DFT results

Task: estimate the MS0 result for the trigonal SrBa(10-10) surface (#164) (d_slab = 3.7 Å).
Answer: work function 2.3 eV

Task: estimate the HSE12+SOC result for the monoclinic NiIrY2(1 0 0) surface (#11) (d_slab = 10.4 Å) (remark: doubtful: it includes the strain energy of another functional's geometry).
Answer: surface energy 1.0 J/m2

Task: estimate the HSE result for Ag2Al (Fmmm).
Answer: density of states within about 0.4 eV of the Fermi level 0.186 states/eV per atom

Task: estimate the r²SCAN result for the (0 1 0) surface of orthogersdorffite (nickel arsenide sulfide) (d_slab = 11.2 Å) (remark: doubtful: a label or description may not fit the structure that was computed).
Answer: surface energy 0.7 J/m2

Task: estimate the GGA-PBEsol result for the tetragonal NiIr4Ru4(1 1 0) surface (#139) (d_slab = 11.3 Å).
Answer: work function 5.4 eV

Q: What does r²SCAN give for the (010) surface of CaAg3Ga3 (P21/m) (6.5 Å film) (remark: doubtful: it includes the strain energy of another functional's geometry)?
A: The surface energy is 0.8 J/m2.

Task: estimate the r2SCAN+SOC result for the (100) surface of Li2SrSnSe4 (I-42m) (7.0 Å film).
Answer: electron affinity 3.9 eV

Q: What does SG4 give for orthorhombic Ga2Pd2PtRh (#26) (remark: doubtful: it includes the strain energy of another functional's geometry)?
A: The formation energy is -0.6 eV/atom.